Mg₇Se₅Te₂ (R3m), -1% uniaxial strain along [11-20] by r2SCAN => unit cell dimension a 4.305 Å, c-axis lattice parameter 74.08 Å, crystal density 3.462 g/cc, nearest-neighbor distance averaged over all atoms 2.597 Å, shortest Mg nearest-neighbour distance 2.570 Å, maximum distance from Mg to its first-shell neighbors 2.788 Å
FeCo₄Ni₈ (C2/m), at 6 GPa by PBEsol => unit cell dimension a 7.726 Å, b-axis lattice constant 3.429 Å, c-axis lattice parameter 10.05 Å, crystal density 9.530 g/cc, nearest-neighbor distance averaged over all atoms 2.418 Å, shortest Fe nearest-neighbour distance 2.430 Å
cubic perovskite LaCuO₃, at 16 GPa by r2SCAN => unit cell dimension a 3.751 Å, crystal density 7.880 g/cc, nearest-neighbor distance averaged over all atoms 2.031 Å, shortest Cu nearest-neighbour distance 1.875 Å, maximum distance from Cu to its first-shell neighbors 1.875 Å, volumetric strain -6.844 %
Fe₃B₂ (P4/mbm), at 6 GPa by PBEsol => unit cell dimension a 5.401 Å, crystal density 7.668 g/cc, nearest-neighbor distance averaged over all atoms 2.019 Å, shortest Fe nearest-neighbour distance 2.124 Å, maximum distance from Fe to its first-shell neighbors 2.149 Å, volumetric strain -2.158 %
CoNiCuAl₂ (P3m1), at 3 GPa by r2SCAN => unit cell dimension a 3.899 Å, c-axis lattice parameter 4.824 Å, crystal density 6.147 g/cc, nearest-neighbor distance averaged over all atoms 2.362 Å, shortest Cu nearest-neighbour distance 2.398 Å, maximum distance from Cu to its first-shell neighbors 2.771 Å
TaNbO₅ (Pm), +1.6% biaxial strain in the (001) plane by r2SCAN => unit cell dimension a 3.905 Å, b-axis lattice constant 3.917 Å, c-axis lattice parameter 6.754 Å, crystal density 5.937 g/cc, nearest-neighbor distance averaged over all atoms 1.944 Å, shortest Ta nearest-neighbour distance 1.930 Å
1T-VTe2 (P-3m1), -0.5% uniaxial strain along [0001] by rev-vdW-DF2 => unit cell dimension a 3.621 Å, c-axis lattice parameter 6.517 Å, crystal density 6.871 g/cc, nearest-neighbor distance averaged over all atoms 2.694 Å, shortest Te nearest-neighbour distance 2.694 Å, maximum distance from Te to its first-shell neighbors 2.694 Å; vs experiment: unstrained VTe2 (CdI2 type, P-3m1): a = 3.689, c = 6.405 Å
WSnS₂Se₂ (R3m), at 3 GPa by r2SCAN+D3(BJ) => unit cell dimension a 3.416 Å, c-axis lattice parameter 36.03 Å, crystal density 7.177 g/cc, nearest-neighbor distance averaged over all atoms 2.530 Å, shortest Sn nearest-neighbour distance 2.538 Å, maximum distance from Sn to its first-shell neighbors 2.643 Å
Ti₂Co₃NiSiGe₃ (P1), +1% uniaxial strain along [100] by r2SCAN => unit cell dimension a 5.231 Å, b-axis lattice constant 5.176 Å, c-axis lattice parameter 5.629 Å, crystal density 7.100 g/cc, nearest-neighbor distance averaged over all atoms 2.342 Å, shortest Ti nearest-neighbour distance 2.787 Å
MgIrZn₂O₆ (R3), at 15 GPa by r2SCAN => unit cell dimension a 5.072 Å, c-axis lattice parameter 13.11 Å, crystal density 7.563 g/cc, nearest-neighbor distance averaged over all atoms 1.923 Å, volumetric strain -7.121 %
Co₂Cu₅Ni₅ (C2/m), -0.75% biaxial strain in the (001) plane by r2SCAN => unit cell dimension a 10.53 Å, b-axis lattice constant 3.424 Å, c-axis lattice parameter 8.063 Å, crystal density 9.263 g/cc, nearest-neighbor distance averaged over all atoms 2.442 Å, shortest Cu nearest-neighbour distance 2.442 Å
Sc₄AsSb₂Bi (P2/m), at 1.5 GPa by r2SCAN => unit cell dimension a 7.076 Å, b-axis lattice constant 4.078 Å, c-axis lattice parameter 7.105 Å, crystal density 6.071 g/cc, nearest-neighbor distance averaged over all atoms 2.849 Å, shortest As nearest-neighbour distance 2.802 Å